Computed values

GGA-PBEsol run on Cu3AgAl3 (P1), 42% unlike-species pairs, P1 ordering finished: theoretical VBM–CBM gap = 0.0 eV
GGA-PBEsol run on Cs2GaH4F (P4/mmm) finished: transverse wave speed cT in a polycrystalline solid = 1.849 km s⁻¹, θD from the mean sound velocity = 226.6 K
r2SCAN+SOC run on Pd6Si (P4/mmm), at 2 GPa finished: DOS near EF (about ±0.2 eV) = 0.486 states/eV per atom
GGA-PBEsol run on CsCuF3 (P4/mbm) finished: DOS near EF (about ±0.4 eV) = 0.226 states/eV per atom, spin polarisation in the vicinity of the Fermi level = 5.17 %, highest spin magnetic moment among all atomic sites = 0.143 Bohr magnetons
r²SCAN run on lutetium oxide (Cmcm), under biaxial strain of -1% in the (010) plane finished: absorption edge at α = 10 μm⁻¹ = 4.378 eV, R(589 nm) = 13.49 %, n at 589 nm = 2.161, k at 589 nm = 0.000, n at 193 nm = 2.574, k at 193 nm = 0.434 [experimental value: unstrained Lu2O3 (Ia-3): refractive index = 1.9349 (at 589 nm)]
PET-MAD-S 1.6 (machine-learned potential) run on BaPdSn2 (Cmcm) finished: average volume per atom = 28 A^3/atom
r²SCAN run on Ni2Pd5 (C2/m) finished: ρ_calc = 11.07 g/cm^3, mean nearest-neighbor separation = 2.624 Å, lattice parameter along the a axis = 8.438 Å, lattice parameter b = 3.847 Å, c-axis length = 6.083 Å, conventional unit cell angle β = 99.27 deg
HSE run on CaScIn6 (P4/mmm) finished: DOS near EF (about ±0.2 eV) = 0.427 states/eV per atom